Simulation summary

crystal	method	remark	valence offset (film less substrate) [eV]	conduction offset (film less substrate) [eV]
ZnCl2 (010)/Sc2O2S (0001) interface	r2SCAN+rVV10 with HSE06 band edges	-	-1.71	0.61
C2/c Lu2SiO5(10-1) on I-42d AgAlTe2(101)	r2SCAN+rVV10 with HSE06 band edges	-	-3.15	1.41
Ia-3 Dy2O3(110) on Fm-3m ZrO2(110)	r2SCAN+rVV10 with HSE06 band edges	4f levels left out	-0.46	0.04
CaF2 (110)/cubic ZnS (110) interface	r2SCAN+rVV10 with HSE06 band edges	-	-4.32	1.77